Compound; Space group; Functional; V/N [Å³/atom]
NaMg2AlSe4; I-42m; DFT-r2SCAN; 26